We ran DFT-r2SCAN on GaIn4As3N2 (space group Imm2) and found that its average distance from As to its 4 nearest neighbors is 2.589 angstrom.
We ran DFT-HSE06 on Ag2InAuSn2 (space group P-4m2, no. 115) and found that its electronic density of states near the Fermi level (within about 0.2 eV) is 0.336 states/eV per atom.
We ran evGW@r2SCAN on Mg2ZnO3 (space group P-6m2, no. 187) and found that its theoretical E_g^dir is 5.495 eV.
We ran DFT-PBEsol on ordered Mo0.5W0.5Fe4 (space group Cmmm, no. 65) (remark: doubtful: it relaxed to a cell whose proportions differ from the given one's by over 8%) and found that its magnetization M is 1.69 Bohr magnetons per atom.
When ordered HgSe0.75Te0.25 (space group Cm, no. 8) is calculated with PET-MAD-S 1.6 (machine-learned potential), the lowest ω_opt(Γ) (< 0 if imaginary) is 10.23 cm-1.
We ran DFT-HSE06 on Hf2Ti3Ir (space group R-3m, no. 166) and found that its lowest ω_opt(Γ) (< 0 if imaginary) is 90.27 cm-1.
We ran HSE06+D3 on TlCl2Br (space group Cm, no. 8) (under 1.5 GPa) and found that its mean atomic volume is 27.9 Å^3/atom.
When ZnHfS2O (space group Cc, no. 9) is calculated with r2SCAN+D3(BJ)-ATM (remark: doubtful), the electron effective mass m* is 0.70 m_e.
We ran vdW-DF on Cs3La3Te2S4 (space group P1, no. 1) (remark: doubtful) and found that its electron effective mass m* is 0.80 m_e.
We ran vdW-DF3-opt2 on Ca6Cu2AuBi3 (space group Immm) and found that its energy relative to the composition-weighted average of Ca2AuBi and Ca2CuBi in their Fm-3m forms is 0.044 meV/atom.
When Ag4TiSe4 (space group I-42m) is calculated with PBE0+SOC, the theoretical E_g^dir is 3.026 eV.
We ran DFT-HSE06 on Ta3ZrW2 (space group P4/mmm, no. 123) (remark: without LO-TO splitting) and found that its maximum zone-center phonon frequency (no LO-TO splitting) is 197 cm-1.